DFT results

crystal & functional & remark & thermochemical threshold at 0 K [eV] \\
\hline
gas-phase dissociative electron attachment e⁻ + Ru(allyl)I(CO) → Ru(allyl)(CO) + I⁻ & PBE0-D3(BJ)//ωB97X-D3(BJ) & not checked against measurements & -0.05 \\
dissociative (e,2e) reaction of gas-phase TiCl$_{3}$(NCO) leading to neutral TiCl$_{2}$(NCO) and the Cl⁺ ion & r2SCAN-D4//ωB97X-D3(BJ) & not checked against measurements & 17.25 \\